ZrO2(001) (monoclinic, clean surface), etch step *OH + *OH → *O + H2O(g) (H2O forming from OH and a neighbouring OH; once the site has reacted with 2 HF), in-plane cell area of 1.07 nm²
functional: transition-state theory on HSE06-D3(BJ)//r2SCAN+rVV10
remark: not checked against measurements; the initial surface may have a lower form; the products lie above the transition state; the surface is metastable, as it has a lower form
base-10 logarithm of the rate constant k (s⁻¹) for crossing the activation barrier at 25 °C: -4.9
base-10 logarithm of the rate constant k (s⁻¹) for crossing the activation barrier at 250 °C: 2.9
base-10 logarithm of the rate constant k (s⁻¹) for crossing the activation barrier at 600 °C: 7.0

bare TiN(100), reaction SiH2I2 → SiH2I* + I* (dissociative adsorption), 1.16 nm² cell
functional: transition-state theory on rev-vdW-DF2//r2SCAN+rVV10
remark: r2SCAN+rVV10 missed its lab check on barriers; a barrierless path may exist; its electronic state is in doubt
log10 of the rate constant in s⁻¹ from the adsorbed state at 100 °C: 11.2
log10 of the rate constant in s⁻¹ from the adsorbed state at 200 °C: 11.4
log10 of the rate constant in s⁻¹ from the adsorbed state at 300 °C: 11.5
log10 of the rate constant in s⁻¹ from the adsorbed state at 400 °C: 11.6